compound & theory & change in entropy from reactants to products at 298 K and 1 bar [J/(mol K)] & ΔZPE of reaction [kJ mol⁻¹] \\
\hline
gas-phase insertion TiCpCl3 + SiF2 → Ti(SiClF2)CpCl2 & ωB97X-D3(BJ) & -184.7 & 7.3 \\
reaction of SiH(CH3)3 with CH3SH to form SiH(CH3)2(SCH3) and CH4 in the gas phase & ωB97X-D3(BJ) & -10.8 & 3.8 \\
gas-phase ligand exchange Ru(CH3)Cp(CO)2 + Al(CH3)3 → Ru(CH3)2(CO)2 + Al(CH3)2Cp & ωB97X-D3(BJ) & 30.7 & -3.2 \\
the gas-phase silylation Mo(CH2CHCH2)4 + Si2H6 → Mo(CH2CHCH2)3(SiH3) + SiH3CH2CHCH2 & ωB97X-D3(BJ) & 63.2 & -7.1 \\
homogeneous gas reaction in which MoBr4 and SiH2Cl2 swap ligands to yield MoHBr3 and SiHBrCl2 & ωB97X-D3(BJ) & 24.0 & -2.8 \\